Simulation summary

## HfPt5Al [P4/mmm]
HISS results
density of states N(E) averaged over approximately EF ± 0.4 eV: 0.220 states/eV per atom

## Mg3In2Sn3 [P-1]
GGA-PBEsol results
density of states N(E) averaged over approximately EF ± 0.4 eV: 0.414 states/eV per atom

## SrMgIn3 [I-4m2]
HSE12s results
density of states N(E) averaged over approximately EF ± 0.4 eV: 0.232 states/eV per atom

## Ca2Ir2GaSi [P4mm], Na atom occupying a Ca lattice site (NaCa) (8-fold site), 1 in 8
r2SCAN meta-GGA results
density of states N(E) averaged over approximately EF ± 0.4 eV: 0.345 states/eV per atom

## Sc6PTe3Se2 [C2/m], neutral Te-on-Se antisite (TeSe), 36-atom cell
r2SCAN meta-GGA results
density of states N(E) averaged over approximately EF ± 0.4 eV: 0.449 states/eV per atom

## SrAg4 [I4/mmm], neutral Ag vacancy (VAg) (5-fold site), 25-atom cell
HISS results
density of states N(E) averaged over approximately EF ± 0.4 eV: 0.294 states/eV per atom

## SrPt4ZnSb [P-1], neutral Pt vacancy (VPt) (4-fold site), 42-atom cell
HSE06 hybrid DFT results
density of states N(E) averaged over approximately EF ± 0.4 eV: 0.216 states/eV per atom

## HfRhGe [P31m], neutral Ge vacancy (VGe) (next to 3 Hf and 6 Rh), 27-atom cell
r2SCAN meta-GGA results
density of states N(E) averaged over approximately EF ± 0.4 eV: 0.541 states/eV per atom